DFT results

crystal; space group; method; result
ordered K0.5Na0.5H; R-3m; r2SCAN+rVV10; "ρ_calc 1.51 g/cm³; E_hull (compound itself excluded from the hull) 35 meV/atom; cohesive energy 1.95 eV/atom"
Be2F6Mg; C2; r²SCAN; "ρ_calc 1.68 g/cm³; cohesive energy 5.14 eV/atom"
As4B5O20Sb; I-4; r2SCAN+rVV10; "ρ_calc 3.83 g/cm³; E_hull (compound itself excluded from the hull) 41 meV/atom; cohesive energy 5.29 eV/atom"
CsZnSb(SO4)3; P63; r²SCAN; "ρ_calc 3.72 g/cm³; cohesive energy 4.20 eV/atom"